DFT results

crystal	space group	method	remark	result
ScZn3P3	P6_3/mmc	DFT (r2SCAN)	-	ratio of bulk to shear moduli (K/G) 1.74; longitudinal sound velocity vL 5.95 km/s; vt 3.39 km/s; average sound speed v_avg 3.77 km/s; θD 426 K; minimum lattice thermal conductivity 1.0 W/m·K
BaTm2NiO5	Immm	hybrid DFT (HSE06)	4f moments left out	largest unsigned sphere-projected magnetic moment among nickel sites 1.62 μ_B
La2ScAgO	P4/mmm	DFT (r2SCAN)	-	heat of formation -1.32 eV atom⁻¹
Sn3SeS2	P-3m1	r²SCAN+rVV10	-	σ_abs/V for a small spherical nanoparticle in water at λ = 400–700 nm 8.0 μm²/μm³; σ_abs/V for a small spherical nanoparticle in water at λ = 700–1350 nm 2.4 μm²/μm³
Sr2PtAgSn2	Pmc2_1	DFT (r2SCAN)	-	bulk modulus K 61 GPa
IrClF4	P2_1	hybrid DFT (HSE06)	-	largest unsigned sphere-projected magnetic moment among iridium sites 0.85 μ_B; largest unsigned sphere-projected magnetic moment among fluorine sites 0.18 μ_B; largest unsigned sphere-projected magnetic moment among chlorine sites 0.14 μ_B
K5PdAuO2	P4/mmm	r²SCAN+rVV10	-	mean Bader effective charge QB of K 0.77 e; mean Bader effective charge QB of Pd -0.34 e; mean Bader effective charge QB of Au -0.87 e; mean Bader effective charge QB of O -1.32 e
Na2CrNpO6	P2_1/c	r²SCAN+U	-	heat of formation -2.36 eV atom⁻¹